Computed values

Crystal; System; Functional; Remark; Result
the gas-phase reaction TiCp2Br2 → TiCp2Br + Br; -; ωB97M(2)//PBE0-D3(BJ); -; enthalpy of bond dissociation at 298 K 267.3 kJ/mol
the gas-phase reaction Se(iPr)Cl → SeCl + iPr; -; r2SCAN-D4//PBE0-D3(BJ); -; enthalpy of bond dissociation at 298 K 229.1 kJ/mol
gas-phase reaction SiH3(iBu) → SiH3 + iBu; -; r2SCAN-D4//PBE0-D3(BJ); -; enthalpy of bond dissociation at 298 K 323.3 kJ/mol
gas-phase reaction La(iPr-amd)3 → La(iPr-amd)2 + iPr-amd; iPr-amd: N,N'-diisopropylacetamidinato; PBE0-D3(BJ); "not checked against measurements; the functionals disagree widely"; "enthalpy of bond dissociation at 298 K 457.1 kJ/mol; entropy of reaction, ΔS_rxn (T = 298 K, P = 1 bar) 230 J/(mol K)"